First-principles data

At the PBEsol on HSE06 geometries level, In_Hf-Zr_Hf in monoclinic HfO2 (charge +1, spin 1, about C1 symmetry, nucleus: O with 2 Hf at 2.07 to 2.10 Å and 1 In at 2.08 Å, 2.77 Å from the atom with the most spin) shows a ¹⁷O hyperfine coupling (Axx + Ayy + Azz)/3 of -3.89 MHz, an A_dip(¹⁷O) (A∥ = A_iso + 2A_dip) of 4.40 MHz, a ¹⁷O CQ of -1.84 MHz and a Voronoi spin population of the atom of 0.110 electrons.
At the DD-PBE0 on HSE06 geometries level, Hf_Ga-Li_Ga in beta-Ga2O3 (charge +1, spin 1, on the Ga site with 4 O at a mean 1.84 Å and the Ga site with 6 O at a mean 2.00 Å, about C1 symmetry) shows a total spin population on the Ga atoms of -0.04 electrons, a total spin population on the Hf atoms of 0.00 electrons, a total spin population on the Li atoms of 0.00 electrons and a total spin population on the O atoms of 2.04 electrons.
At the HSE06 on r2SCAN geometries level, a Ga atom (bonded to 4 O; 3.20 Å from the defect) at interstitial H (charge -1; as a hydroxyl; nearest metals In at 2.7 Å, In at 2.8 Å, In at 2.8 Å, In at 3.0 Å and In at 3.0 Å) in amorphous In-Ga-Zn oxide (In:Ga:Zn = 10:1:1) (remark: such values missed their lab check; a learned potential made the glass; metals trap two of the electrons, and in HSE06 such forms are almost never as stable as charge +1; includes a lasting rearrangement of the glass; the sign means little, as η is near 1) shows a gallium-71 quadrupolar coupling C_Q of -15.5 MHz.
At the rev-vdW-DF2 level, Zr(CH3O)(MeCp)2 adsorbed on Si-terminated ZrSi2(021) (axes c < a < b) shows an adsorbate net charge from Bader charge analysis of 0.07 e, a work function change upon adsorption at one adsorbate per 1.53 nm² of -1.33 eV and a highest-frequency harmonic mode of the adsorbate of 3151 1/cm.